Q: What does r²SCAN give for the Zr-Rh-Ga compound Zr6RhGa2 (P-62m, No. 189)?
A: The permittivity at 633 nm (ε1) is 2.2 and the permittivity at 633 nm (ε2) is 22.

Q: What does r²SCAN give for Sc6CuAl5 (Cmmm)?
A: The permittivity at 633 nm (ε1) is -0.29 and the permittivity at 633 nm (ε2) is 27.

Task: estimate the r²SCAN result for TaV2Rh (Ama2).
Answer: permittivity at 633 nm (ε1) -10 and permittivity at 633 nm (ε2) 44

Task: estimate the r²SCAN result for the Ti-Pd-Sn compound Ti3Pd4Sn2 (P-3m1, No. 164).
Answer: permittivity at 633 nm (ε1) 3.7 and permittivity at 633 nm (ε2) 18

Q: What does r²SCAN give for the Ta-Cr-Ir compound TaCrIr2 (P4/mmm, No. 123)?
A: The permittivity at 633 nm (ε1) is 19 and the permittivity at 633 nm (ε2) is 29.

Q: What does r²SCAN give for lanthanum gallium silicide (La12GaSi5) (Immm, No. 71)?
A: The permittivity at 633 nm (ε1) is -2.8 and the permittivity at 633 nm (ε2) is 21.

Task: estimate the r²SCAN result for the Co-Zn-Al compound Co3ZnAl4 (P4/mmm, No. 123).
Answer: permittivity at 633 nm (ε1) 2.6 and permittivity at 633 nm (ε2) 19

Q: What does r²SCAN give for the Y-Ag-Zn compound YAg5Zn7 (Imm2, No. 44)?
A: The permittivity at 633 nm (ε1) is -16 and the permittivity at 633 nm (ε2) is 9.1.

Q: What does r²SCAN give for Ba5Zn4In (P4/mmm)?
A: The permittivity at 633 nm (ε1) is -5.6 and the permittivity at 633 nm (ε2) is 14.

Q: What does r²SCAN give for vanadium manganese boride (VMnB4) (I-4m2, No. 119)?
A: The permittivity at 633 nm (ε1) is 1.3 and the permittivity at 633 nm (ε2) is 24.

Task: estimate the r²SCAN result for copper palladium telluride (CuPd2Te2) (Ibam, No. 72).
Answer: permittivity at 633 nm (ε1) -4.8 and permittivity at 633 nm (ε2) 10

Q: What does r²SCAN give for the Ta-Ru-Rh compound Ta3RuRh2 (P4/mmm, No. 123)?
A: The permittivity at 633 nm (ε1) is 7.0 and the permittivity at 633 nm (ε2) is 24.

Task: estimate the r²SCAN result for CrB-type titanium monoboride.
Answer: permittivity at 633 nm (ε1) 4.1 and permittivity at 633 nm (ε2) 16

Q: What does r²SCAN give for Y2Pt6Ge (C2/m)?
A: The permittivity at 633 nm (ε1) is -0.73 and the permittivity at 633 nm (ε2) is 23.

Task: estimate the r²SCAN result for sodium indium germanide (NaInGe) (F-43m, No. 216).
Answer: permittivity at 633 nm (ε1) 9.4 and permittivity at 633 nm (ε2) 14

Task: estimate the r²SCAN result for the Zr-Ta compound ZrTa5 (Cmmm, No. 65).
Answer: permittivity at 633 nm (ε1) -6.7 and permittivity at 633 nm (ε2) 7.4